First-principles data

ZrSc₅Sb₆ (C2/m) by DFT-r2SCAN → minimum interatomic distance 2.932 angstrom
NbTa₂TiC₄ (P4/mmm), neutral tantalum-on-niobium antisite, relative to the pure elements, supercell of 32 atoms by vdW-DF-cx (remark: doubtful: it includes the strain energy of another functional's geometry) → E_f -0.12 eV